{"formula": "gas-phase reaction SiMe3(iPr-amd) → SiMe3 + iPr-amd", "case": "iPr-amd: N,N'-diisopropylacetamidinato", "xc": "a collision-limit estimate on ωB97M(2)//PBE0-D3(BJ)", "remark": "not checked against measurements", "log10 of an upper bound on the high-pressure rate constant in s⁻¹ at 200 °C": -22.4, "log10 of an upper bound on the high-pressure rate constant in s⁻¹ at 300 °C": -14.8, "log10 of an upper bound on the high-pressure rate constant in s⁻¹ at 400 °C": -9.5}